formula & case & method & remark & fraction of the conduction band edge state on germanium [%] & E$_{c}$(minority spin) − E$_{c}$(majority spin) [eV] \\
\hline
Ge-doped InAlP$_{2}$ (P-4m2, 3.12% of In sites substituted, 3.4×10²⁰ cm⁻³) & ordered alloy, periodic array of neutral dopants, at the undoped r2SCAN lattice, no spin-orbit coupling & TASK on r²SCAN geometries & not checked against measurements & 4.5 & 0.029 \\